{"compound": "InMe3 adsorbed on bare amorphous HfO2", "system": "coverage 0.84 per nm², intact", "method": "RPBE-D3//r²SCAN+rVV10", "remark": "not checked against measurements; one small patch, and a learned potential made the glass; at best metastable, as a reacted form is lower in r2SCAN+rVV10", "adsorption energy (negative if bound) [eV]": -1.15}
{"compound": "SiMe4 adsorbed on Si(111), with one Cl on each top Si atom", "system": "coverage 0.87 per nm², intact", "method": "r²SCAN+rVV10", "remark": "not checked against measurements", "adsorption energy (negative if bound) [eV]": -0.29}